Computed values

SrTiO3 [Pm-3m], cleavage on the (111) plane, cubic perovskite structure, a cut that shares one atomic plane's atoms between the two sides, with O outermost on one side and Sr and O on the other by r2SCAN meta-GGA (remark: in r2SCAN the structure is unstable, or nearly so, even before it's strained; may depend on the slab's thickness; this cut was chosen for its relaxed work, and a flat one may break fewer bonds) -> unrelaxed cleavage energy at full separation 5.469 J/m^2
Ti diffusion along the Σ17 (530)[001] symmetric tilt grain boundary in bcc Mo by r2SCAN meta-GGA (remark: this method missed its lab check; may depend on the cell's width) -> Ti interstitial(cy) migration barrier along [3-50] 1.93 eV
single Au adatom at a type-A step edge (square microfacet) of Pt(111) by transition-state theory on PBEsol (remark: the same calculation in r2SCAN+rVV10 missed its lab check on barriers) -> Γ_hop per path on the terrace at 25 °C 9.8e+08 s⁻¹, Γ_hop per path on the terrace at 100 °C 4.2e+09 s⁻¹, Γ_hop per path on the terrace at 250 °C 2.2e+10 s⁻¹, Γ_hop per path on the terrace at 400 °C 5.5e+10 s⁻¹
β-Si3N4(0001) terminated with 6.0 OH and 6.0 NH groups per nm², reaction O-H* + AlMe3 → O-AlMe2* + CH4 (first ligand exchange), simulation box cross-sectional area: 1.50 nm2 by r2SCAN+rVV10 (remark: charges from the smooth valence density) -> Bader partial charge q of the H reaction center in the transition state 0.56 e, Bader partial charge q of the Al reaction center in the transition state 2.32 e, Bader partial charge q of the C reaction center in the transition state -0.68 e
hydroxylated monoclinic ZrO2(-111), with 4.5 bridging OH per nm², ordered monolayer of the silanetriol C8H20O3Si (O-H* + R-Si(OH)3 → O-Si(OH)2R* + H2O, R = octyl) by rev-vdW-DF2 (remark: this kind of calculation missed its lab check; the silanes aren't cross-linked; at one density or more, includes a rearrangement of the surface; at one density or more, protons moved, so the layer isn't quite the equation's product) -> coverage Γ with the lowest energy per adsorbed molecule (2.25 or 4.51) 2.25 molecules/nm²
Ti(CH3CH(CH3)O)4 adsorbed on Si-terminated C54-TiSi2(111) precovered with 4.4 I per nm², slab area 1.82 × 10⁻¹⁴ cm² per cell by RPBE//rev-vdW-DF2 (remark: a rough estimate, and no saddle; the path's top lies elsewhere) -> ΔE_pen of the molecule through the layer, relative to the free gas-phase molecule 5.49 eV
amorphous In-Ga oxide (In:Ga = 1:5), Ga atom (bonded to 5 O; 3.19 Å from the defect) at an O vacancy with one H 3.0 Å away (charge -1; as H on metal; the missing O was bonded to 3 Ga; the metals nearest to the vacant site are Ga at 1.4 Å, Ga at 1.7 Å, Ga at 2.2 Å, Ga at 3.5 Å and Ga at 3.5 Å) by r2SCAN meta-GGA (remark: such values missed their lab check; a learned potential made the glass; metals trap two of the electrons, and in HSE06 such forms are almost never as stable as charge +1; includes a lasting rearrangement of the glass; the sign means little, as η is near 1) -> ⁷¹Ga QCC (C_Q) 6.9 MHz, ηQ 0.92
polar orthorhombic HfO2 [No. 29], O vacancy next to substitutional La on the Hf site (V_{O}–La_{Hf}), most favourable atomic arrangement for each defect charge by DD-r2SCAN (remark: not checked against measurements) -> lowest eigenvalue of the elastic dipole tensor in charge state +1, with the Fermi level at the VBM (positive for lattice expansion) 8.1 eV, intermediate principal value of the elastic dipole tensor (positive = expansive) for charge state +1, Fermi level at the VBM 13.0 eV, highest principal component of the elastic dipole tensor, P_max (charge state +1, Fermi level at the valence band maximum, positive for expansion of the host) 14.6 eV
amorphous In-Ga-Zn-O (In:Ga:Zn = 3:1:1), In atom (neighbours O at 2.06, 2.10, 2.14, 2.24 and 2.27 Å; nearest metal Zn at 3.22 Å; 2.65 Å from the defect) at interstitial H (charge +1; as a hydroxyl; nearest metals In at 2.5 Å, Ga at 2.6 Å, In at 2.7 Å, In at 2.7 Å and In at 2.7 Å) by LAK ΔSCF on r2SCAN geometries (remark: not checked against measurements; a learned potential made the glass; without the cell's charged background, about 0.2 eV higher per unit of positive charge) -> In 3d BE shift vs. mean In BE of the defect-free film 0.47 eV
bond scission of adsorbed CH3C that gives CH2C* and H* on iridium (100) by optB88-vdW//rev-vdW-DF2 (remark: the same calculation in rev-vdW-DF2 missed its lab check) -> activation energy (Ea) relative to the adsorbed reactant state 0.87 eV
MgO, H interstitial next to substitutional N on the O site (H_{i}–N_{O}), charge +1, spin 1/2, about Cs symmetry, nucleus: O with 6 Mg at 2.05 to 2.12 Å, 2.99 Å from the atom with the most spin, mean of 2 alike by HSE06 hybrid DFT -> isotropic ¹⁷O HFCC -0.19 MHz, anisotropic ¹⁷O hyperfine coupling constant b (A∥ = a + 2b) -2.01 MHz, eQV_zz/h at the ¹⁷O nucleus -0.26 MHz, quadrupolar asymmetry parameter ηQ 0.50, local spin population from Voronoi analysis 0.009 electrons, p-projected spin magnetization within the atom's PAW sphere 0.009 electrons
GaN, substitutional Mn on the Ga site next to substitutional Ca on the Ga site (Mn_{Ga}–Ca_{Ga}), most favourable atomic arrangement for each defect charge by r2SCAN meta-GGA (remark: not checked against measurements) -> lowest principal value of the force dipole tensor at defect charge q = 0 (positive when it dilates the crystal) 6.8 eV, intermediate eigenvalue of the elastic dipole tensor in charge state 0 (positive for lattice expansion) 12.7 eV, largest eigenvalue of the defect force-dipole tensor at charge 0 (positive when the defect expands the lattice) 16.6 eV